DFT results

| Crystal | System | Functional | Remark | Result |
|---|---|---|---|---|
| Si(100) 2×1 with both atoms of every dimer bearing one F | etch step F2(g) → F (on a further Si and a further Si) + F (on a further Si), with the surface's Si-Si parted (the first reaction of F2 near the Si-Si back bond of (*Si)SiF3; once the site has reacted with 2 F2; Ge in place of one of the site's Si neighbours), simulation cell with a 1.18 nm² cross-section parallel to the surface | transition-state theory on rev-vdW-DF2//r2SCAN+rVV10 | r2SCAN+rVV10 missed its lab check on barriers; another bond may react more easily; the saddle may be that of another motion | log10 of the gas-surface reaction rate per open site in s⁻¹ at 1 Torr and 25 °C, gas phase as the initial state 3.1; log10 of the gas-surface reaction rate per open site in s⁻¹ at 1 Torr and 250 °C, gas phase as the initial state 3.1; log10 of the gas-surface reaction rate per open site in s⁻¹ at 1 Torr and 600 °C, gas phase as the initial state 3.3; log10 of the kinetic constant in s⁻¹ for the adsorbed molecule passing over the barrier at 25 °C 11.0 |
| α-cristobalite SiO2(101) with single silanols (one OH per surface Si) at 4.9 per nm² | reaction O-AlMe2* + H2O → O-AlMe(OH)* + CH4 (co-reactant's ligand exchange; following O-H* + AlMe3 → O-AlMe2* + CH4; the grafted Al is bonded to one O and one OH of the surface), cell cross-section 1.63 nm² parallel to the surface | transition-state theory on RPBE//r2SCAN+rVV10 | r2SCAN+rVV10 missed its lab check on barriers | common logarithm of the barrier-crossing frequency per free site, in s⁻¹, from the gas at 1 Torr and 200 °C 0.8; common logarithm of the barrier-crossing frequency per free site, in s⁻¹, from the gas at 1 Torr and 300 °C 1.0; common logarithm of the barrier-crossing frequency per free site, in s⁻¹, from the gas at 1 Torr and 400 °C 1.1; log10[k(100 °C)/s⁻¹], starting from the adsorbed state 1.4; log10[k(200 °C)/s⁻¹], starting from the adsorbed state 3.5; log10[k(300 °C)/s⁻¹], starting from the adsorbed state 4.9 |
| clean Si(001)-(2×1) with a top layer of Ge | reaction AsH3(g) → AsH2* + H* (dissociative adsorption) at the two atoms of one dimer (bare Ge and bare Ge), cell cross-section 2.36 nm² parallel to the surface | transition-state theory on RPBE//r2SCAN+rVV10 | r2SCAN+rVV10 missed its lab check on barriers | common logarithm of the barrier-crossing frequency per free site, in s⁻¹, from the gas at 1 Torr and 400 °C -1.7; common logarithm of the barrier-crossing frequency per free site, in s⁻¹, from the gas at 1 Torr and 600 °C -0.7; common logarithm of the barrier-crossing frequency per free site, in s⁻¹, from the gas at 1 Torr and 800 °C 0.0; common logarithm of the barrier-crossing frequency per free site, in s⁻¹, from the gas at 1 Torr and 1000 °C 0.5 |